Q: What does CCSD(T)//ωB97X-D3(BJ) give for the gas-phase dissociative electron attachment e⁻ + Sb(SiH3)3 → Sb(SiH3)2⁻ + SiH3 (remark: not checked against measurements)?
A: The 0 K thermochemical limit for the reaction is 0.41 eV.

Q: What does HSE06 give for a defect pair of a gallium vacancy defect and tungsten substituting for indium in InGaZnO<sub>4</sub> (P2/m) (Ga and Zn ordered in rows, charge +1, spin 1/2, on the In site with 6 O at a mean 2.19 Å, about C1 symmetry, nucleus: Zn with 4 O at 1.94 to 2.00 Å, 1.97 Å from the atom with the most spin) (remark: not fully relaxed)?
A: The C<sub>Q</sub>(⁶⁷Zn) is -10.9 MHz, the η<sub>Q</sub> is 0.85, the spin density integrated over the atom's Voronoi cell is 0.009 electrons, the local s-channel spin population (PAW-sphere projection) is -0.004 electrons, the net p-electron spin within the atom's projector augmented-wave sphere is -0.006 electrons and the N<sub>d</sub>↑ − N<sub>d</sub>↓ in the atom's PAW sphere is 0.017 electrons.

Q: What does r2SCAN+rVV10 give for fluorinated MgO(111) with 13.1 bridging F atoms per nm², in which 2.2 O atoms per nm² are then each replaced by 2 F (in-plane supercell area: 0.92 nm2) (remark: a rebuilt layer, which a real surface needn't reach; from a provisional projection)?
A: The ICOHP before modification, averaged over the intact back bonds to the F and O neighbors of surface Mg that goes on to bind 1 added F is -1.36 eV and the ICOHP_avg of unbroken back bonds to F and O (modified surface, surface Mg bonded to 1 added F) is -1.39 eV.

Task: estimate the r²SCAN result for arsenic substituting for oxygen in ZrO<sub>2</sub> (P4<sub>2</sub>/nmc).
Answer: nearest-neighbour As–Zr distance, charge state -1 2.44 Å and As dopant offset from the lattice site at q = -1 0.40 Å

Q: What does scalar-relativistic LDA give for an isolated pair of neutral Tc and Ag atoms (lowest electronic state found, head-on collision, by centre-of-mass energy) (remark: not checked against measurements)?
A: The closest-approach distance at 1 eV is 1.936 Å, the closest-approach distance at 3 eV is 1.839 Å, the closest-approach distance at 10 eV is 1.650 Å, the closest-approach distance at 30 eV is 1.418 Å, the closest-approach distance at 100 eV is 1.152 Å and the closest-approach distance at 300 eV is 0.919 Å.

Task: estimate the r2SCAN+rVV10 result for the reaction Si-N + HF → Si-F + H-N of one molecule with one Si-N bond in amorphous SiBCN with 8% H (modelled as Si28B24N54C8H10) (at one 1.83 Å bond picked for a low product, with the attacked Si bonded to 3 N and 1 C, and the leaving N to 1 B and 2 Si at angles of 97° and 127° to the bond, at the transition state) (remark: the glass is a bond-switching model).
Answer: partial charge of the attacked silicon from Bader analysis 2.97 e, Bader charge of the leaving nitrogen -2.18 e, Bader charge q of the F from the incoming molecule -0.78 e and partial charge (Bader) on the transferred H 0.63 e

Task: estimate the transition-state theory on RPBE with r2SCAN+rVV10's prefactor result for a single iridium adatom on the (110) surface of tungsten with half a monolayer of oxygen ordered (2×1) in threefold hollow sites (remark: the same calculation in r2SCAN+rVV10 missed its lab check on barriers; the prefactor is assumed, and may be tenfold off).
Answer: Γ<sub>hop</sub> per path in the second easiest direction at 25 °C 1.5e-27 s⁻¹, Γ<sub>hop</sub> per path in the second easiest direction at 100 °C 1.1e-19 s⁻¹, Γ<sub>hop</sub> per path in the second easiest direction at 250 °C 9.8e-11 s⁻¹ and Γ<sub>hop</sub> per path in the second easiest direction at 400 °C 9e-06 s⁻¹

Task: estimate the r²SCAN result for a Ga atom (with a share of the trapped electrons; neighbours O at 1.91, 1.91 and 1.92 Å; nearest metal Zn at 2.44 Å; 2.84 Å from the defect) at interstitial H (charge -1; as a hydroxyl; nearest metals Zn at 2.3 Å, Ga at 2.5 Å, In at 2.5 Å, Zn at 2.7 Å and Ga at 2.8 Å) in amorphous In-Ga-Zn oxide (In:Ga:Zn = 4:1:1) (remark: a learned potential made the glass; it may ionize in a larger cell; metals trap two of the electrons, and in HSE06 such forms are almost never as stable as charge +1).
Answer: defect-induced increase in the s-electron population of the atom's sphere 0.14

Q: What does PBEsol (partly with r2SCAN force constants) + T-matrix and Boltzmann transport give for interstitial chromium in Si-I (charge state +1, 5 unpaired electrons, free-carrier scattering neglected) (remark: the same calculation in r2SCAN missed its lab check on dopants that give free carriers; leaves out scattering by the defect's spin or reorientation)?
A: The κ<sub>L</sub> at 300 K with 1 × 10¹⁷ defects/cm³ is 131 W/(m K), the phononic thermal conductivity at 300 K with 1 × 10¹⁸ defects per cubic centimeter is 129 W/(m K), the κ<sub>ph</sub> (T = 300 K, n<sub>def</sub> = 1 × 10¹⁹ cm⁻³) is 116 W/(m K), the lattice thermal conductivity at 300 K for a defect concentration of 1 × 10²⁰ cm⁻³ is 75.3 W/(m K) and the κ<sub>L</sub> at 300 K with 1 × 10²¹ defects/cm³ is 32.2 W/(m K).

Task: estimate the transition-state theory on RPBE//r2SCAN+rVV10 result for the reaction CH3* + H* → CH4(g) (recombinative desorption) at neighbouring atoms of two dimers in one row (Ge-CH3 and Ge-H) on otherwise clean Si(001)-2×1 (2.36 nm² cell) (remark: r2SCAN+rVV10 missed its lab check on barriers; the reference surface relaxed to a lower form).
Answer: log10 of the rate coefficient for crossing the barrier, in s⁻¹, at 400 °C -1.5, log10 of the rate coefficient for crossing the barrier, in s⁻¹, at 600 °C 1.8, log10 of the rate coefficient for crossing the barrier, in s⁻¹, at 800 °C 3.9 and log10 of the rate coefficient for crossing the barrier, in s⁻¹, at 1000 °C 5.3

Task: estimate the DD-RSH-CAM result for indium substituting for zirconium in zircon-type ZrSiO<sub>4</sub> (remark: a lower state may be missing; a further charge may be stable; this method missed its lab check).
Answer: lowest stable net charge -1 e

Q: What does RPBE give for 6-atom manganese cluster on the (111) surface of copper (unreacted adsorbed state) (remark: the same calculation in r2SCAN+rVV10 missed its lab check)?
A: The energy of the heaped or upright form less the flat-lying form is 0.48 eV.

Task: estimate the a collision-limit estimate on CCSD(T)//PBE0-D3(BJ) result for the gas-phase reaction InMe(OH)2 → InMe(OH) + OH (remark: not checked against measurements).
Answer: upper limit of log10 k∞ (k∞ in s⁻¹) at 200 °C -22.6, upper limit of log10 k∞ (k∞ in s⁻¹) at 300 °C -15.6 and upper limit of log10 k∞ (k∞ in s⁻¹) at 400 °C -10.6

Task: estimate the ωB97M-V//ωB97X-D3(BJ) result for the gas-phase dissociative electron attachment e⁻ + GeHMe2Cl → GeMe2Cl + H⁻ (remark: not checked against measurements).
Answer: 0 K thermochemical limit for the reaction 2.75 eV

Task: estimate the LAK on r2SCAN geometries result for P63mc ZnO containing 1.2×10²¹ cm⁻³ of In_Zn substitutional defects (2.78% of Zn sites) (neutral dopants on a regular lattice, r2SCAN cell of the dopant-free crystal, SOC off) (remark: not checked against measurements).
Answer: E<sub>F</sub> relative to the CB edge (undoped host, equal number of excess electrons, jellium countercharge) 1.185 eV

Task: estimate the HSE06 ΔSCF on r2SCAN+rVV10 geometries result for a surface In atom (bonded to 5 O, and to S of the adsorbate; 1.6 Å below the adsorbate-free surface's top heavy atom) beside reacted EtSH (split into C2H5S (on In) and H (on O)) on OH-terminated bixbyite In<sub>2</sub>O<sub>3</sub>(111) with a bridging OH density of 3.4 nm⁻² (adsorbed at an areal density of 0.56/nm²) (remark: its lab check passed, but had no case like this; other products may be lower).
Answer: ΔBE(In 3d5/2) vs. the substrate peak 0.39 eV